Simulation summary

## clean Mo(110) vs. a-Si<sub>3</sub>N<sub>4</sub> bearing 4.3 NH<sub>2</sub>/nm² and 4.3 NH/nm², initial uptake of MoO2Cl2 after the inhibitor hexafluoroacetylacetone (enol) (100 Pa; a layer with a one-molecule gap in each cell wherever it stays), precursor gas at 10 Pa
transition-state theory on rev-vdW-DF2//r2SCAN+rVV10 (no better than guessing on published processes) results
remark: this method missed its lab check on sticking probabilities; first steps on ideal surfaces, not a film's selectivity; one patch of a glass that a learned potential made; the slab has a lower form; this approach missed its lab check on selectivity; uptake on Mo(110) may be too high; uptake on Si3N4 is rough
log10 uptake rate on Mo(110) minus log10 uptake rate on Si<sub>3</sub>N<sub>4</sub> at 250 °C: 6.0
log10 uptake rate on Mo(110) minus log10 uptake rate on Si<sub>3</sub>N<sub>4</sub> at 400 °C: 5.6
log10 uptake rate on Mo(110) minus log10 uptake rate on Si<sub>3</sub>N<sub>4</sub> at 550 °C: 5.3